Cu2SnBi in P-3m1, No. 164
functional: PBEsol
formation energy: 0.0 eV/atom

(10-10) MgScPt surface in P-62m, No. 189, 12.3 Å film
functional: r²SCAN
surface energy: 1.3 J/m2

Rh2CoSb in I4/mmm, (100) surface, 3.9 Å film
functional: LDA
work function: 4.7 eV

Mn2ZnC in R3m, No. 160
functional: r²SCAN
net magnetic moment: 1.2 μB/atom

Sr4CaB3N6 in Im-3m, C substituting for N, 1 in 12
functional: r²SCAN
lattice constant a: 7.633 Å
mean distance from the doped site to its nearest neighbour: 1.425 Å
change in volume per atom: 0.744 %

(110) In3P2Sb surface in Cmc21, No. 36, 4.2 Å film
functional: PBEsol
calculated band gap: 1.8 eV

In3AlN4 in Pm, No. 6, boron substitutional on aluminum (site 1 of 2), 1 in 4
functional: PBEsol
calculated widest gap near the Fermi level: 0.240 eV
calculated gap between filled and empty levels: 0.240 eV

LuGaB2O5N in P1, close pair
functional: HSE06
lattice constant a: 4.756 Å
lattice constant b: 4.776 Å
lattice constant c: 10.70 Å
shortest distance between the two N atoms: 2.426 Å